SnNb3S6 in P-6m2
functional: r²SCAN
volume per atom: 20.6 Å^3/atom